First-principles data

Within DFT (r2SCAN), molybdenum cobalt germanide (MoCoGe) (F-43m) is found to have an atomic volume of 14.6 Å^3/atom.